Task: estimate the r2SCAN result for Cr6YS8 (R-3).
Answer: average net Bader charge per Y atom 2.10 e, average net Bader charge per Cr atom 1.13 e and average net Bader charge per S atom -1.11 e

Task: estimate the HSE06 result for K2YSbSe4 (P2/m).
Answer: computed band-gap energy 1.98 eV